DFT results

Crystal; Symmetry; Method; Configurational energy (P-421m ordering taken as zero) [meV atom⁻¹]
GeSiO4; Immm; DFT-PBEsol; 2.622